Simulation summary

tetragonal bismuth iron tantalum oxide (BiFeTaO₆) (space group P4₂nm) by r²SCAN+U → states at the Fermi level per eV per atom of its element (Bi 6s) 0.13, states at the Fermi level per eV per atom of its element (Bi 6p) 0.006, states at the Fermi level per eV per atom of its element (Fe 3d) 0.027, states at the Fermi level per eV per atom of its element (Ta 5d) 0.045, states at the Fermi level per eV per atom of its element (O 2p) 0.053
Ac2ZrP2N6 (space group R-3m) by DFT (r2SCAN) → mean Bader basin volume (Ac) 22.3 Å³, mean Bader basin volume (Zr) 10.1 Å³, mean Bader basin volume (P) 5.3 Å³, mean Bader basin volume (N) 15.0 Å³